Calculated properties

[r2SCAN] CuMgBaAs2 (space group I-4m2, tetragonal): ωp = 3.23 eV, Fermi-surface rms average of vF = 4.49 ×10⁵ m/s, ρλ = 21.9 ×10⁻¹⁶ Ω m², lowest Drude plasma frequency = 3.22 eV, maximum plasma energy ħω_p = 3.24 eV, resistivity × MFP along the best axis = 21.1 ×10⁻¹⁶ Ω m²